Calculated properties

Formula  Symmetry  Case  Theory  Electron work function [eV]
Ca2Pd3  R-3m  (01-15) surface  r2SCAN+rVV10  2.8